Calculated properties

| crystal | space group | case | functional | theoretical energy band gap [eV] |
|---|---|---|---|---|
| WPt2 | Immm | +1% biaxial strain in the (001) plane | PBEsol+SOC | 0.00 |